When wurtzite ZnS in P63mc is calculated with r2SCAN+rVV10, the formation energy is -1.0 eV per atom. As measured, ZnS (zincblende, F-43m) has a formation enthalpy of -205 kJ/mol (298 K).
We ran DFT-PBEsol on PbCdSeTe in R3m (under +3% of biaxial strain in the (0001) plane (on the ordered crystal's own axes)) and found that its computed gap between the highest occupied and lowest unoccupied levels is 0.066 eV.
We ran DFT (LDA) on CaHfNi2C2 in P-4m2 and found that its unit-cell parameter a is 3.528 Å and its c is 6.560 Å.
When a phosphorus atom occupying an arsenic lattice site in ordered Cu2Sb0.5As0.5 in P4mm (1 in 4) is calculated with PET-OMat-S (machine-learned potential), the substitutional energy is 0.1 eV.
When the (010) facet of SnSi3CGe3 in Cm (3.8 Å film) is calculated with DFT-PBE, the CBM depth below vacuum is 4.2 eV.
We ran DFT-PBE on the (110) facet of AlN in F-43m (7.8 Å film) and found that its E_surf is 2.2 J/m².
We ran DFT-HSE06 on neutral phosphorus on the gallium site (site 2 of 3) in Ga6P3Sb2As in P1 (48-atom cell) and found that its computed largest spacing between adjacent energy levels near the Fermi level is 0.878 eV and its computed gap between the highest occupied and lowest unoccupied levels is 0.878 eV.
When the (110) facet of rock salt ScN in Fm-3m (11.1 Å film) is calculated with DFT-PBE, the workfunction is 3.1 eV.